Calculated properties

## HfZrPtTeS$_5$ (Cm, #8)
OFR2 results
remark: doubtful: it includes the strain energy of another functional's geometry
alloy formation enthalpy from the Cm parent compounds HfZrPtS$_6$ and HfZrPtTe$_6$: 12.52 meV atom⁻¹